DFT results

Zr2GaC [R-3m], (10-11) surface, ending in half a plane of Ga over Zr by r2SCAN meta-GGA → displacement of surface gallium atoms away from the middle of the slab -0.63 Å
Ca2 Mo1 O6 Sc1 (001) [P21/c, No. 14], Ca2O2-terminated, with 2 O beneath, from the bulk band edges by r2SCAN+U → CBM depth below vacuum 2.30 eV
orthorhombic Sc2Mo3O12, point defect Sc_i by DD-RSH-CAM → (3+/2+) defect level above the top of the valence band 4.29 eV, (3+/2+) defect level below the bottom of the conduction band 3.10 eV
Cu2 O7 Sr4 [P21/c, No. 14], point defect V_O, Wyck. 4e, frac. coords [0.0, 0.51, 0.77] by r2SCAN with HSE06 band edges (remark: further charges may be stable) → full width at half maximum of the emission band at 300 K for hole capture at charge 0 0.32 eV
zinc-blende GaP, S_P-H_i pair by HSE06 hybrid DFT → Eb ((S_P–H_i)^•• formed from S_P^• + H_i^•, isolated defects minus complex) -0.46 eV, Eb ((S_P–H_i)^× formed from S_P^• + H_i′, isolated defects minus complex) 0.88 eV
Sn0.738Hf0.262O2 [P42/mnm, No. 136], random mixed crystal by r2SCAN meta-GGA → enthalpy of mixing 11.7 meV per atom, regular-solution interaction parameter 0.181 eV per shared site, volumetric mass density 7.53 g/cc, deviation from Vegard's law, (V − V_Vegard)/V_Vegard 0.2 %
coesite (SiO2) [C2/c, No. 15], point defect P_Si, site (0.22, 0.41, 0.46), multiplicity 8, Wyckoff letter f by HSE06 hybrid DFT → (+/-) defect level above the top of the valence band 6.01 eV, (+/-) defect level below the bottom of the conduction band 1.69 eV
rock-salt MgO, N_O-V_O pair by r2SCAN meta-GGA (remark: N_O–v_O(+5) may not be converged) → metastable (5+/4+) defect level above the top of the valence band -0.88 eV
CuC2N3 [Cmcm], (010) surface, ending in N over 2 C by r2SCAN+rVV10 → occupied surface-state energy relative to the VBM 0.19 eV, mean tensile surface stress (τ11 + τ22)/2 0.0 N/m
α-Al2O3, point defect Cu_i by DD-RSH-CAM (remark: further charges may be stable) → (3+/2+) defect level above the top of the valence band 1.63 eV, (3+/2+) defect level below the bottom of the conduction band 8.43 eV, (2+/+) defect level above the top of the valence band 4.99 eV, (2+/+) defect level below the bottom of the conduction band 5.07 eV, (+/-) defect level above the top of the valence band 8.80 eV, (+/-) defect level below the bottom of the conduction band 1.25 eV
Pt1 S1 [P42/m, No. 84], point defect Li_i by DD-RSH-CAM → (+/0) defect level above the top of the valence band 1.14 eV, (+/0) defect level below the bottom of the conduction band 0.04 eV
delafossite AgRhO2, point defect Rh_i by r2SCAN with HSE06 band edges → number of singly occupied orbitals in the +3 charge state 2, number of singly occupied orbitals in the +1 charge state 2, number of singly occupied orbitals in the 0 charge state 1, number of singly occupied orbitals in the -1 charge state 0.00
O4 Sb2 Zn1 [P42/mbc, No. 135], point defect V_O, 8h site at (0.14, 0.4, 0) by HSE06 hybrid DFT (remark: further charges may be stable) → (2+/0) defect level above the top of the valence band 2.23 eV, (2+/0) defect level below the bottom of the conduction band 1.39 eV
Cr1 P1 Ta1 (210) [Pnma, No. 62], P-terminated, with Ta beneath by r2SCAN meta-GGA → WF 4.37 eV
Dy2O3 [Ia-3], Zr on Dy's site, site 8a at 0 0 0 by r2SCAN with HSE06 band edges (remark: further charges may be stable) → number of unpaired electrons outside 4f shells in charge state +1 0.00, number of unpaired electrons outside 4f shells in charge state 0 1
O5 Si1 V2 (001) [Fddd, No. 70], terminated by a half layer of V, with 2 O beneath, from the bulk band edges by r2SCAN+U → CBM depth below vacuum 4.02 eV